First-principles data

Hf2PtNiGe2 in P-4m2, no. 115 by PBEsol (remark: doubtful: the gap is so narrow that the bands may be inverted) → orientationally averaged effective hole mass (harmonic average) 0.433 mₑ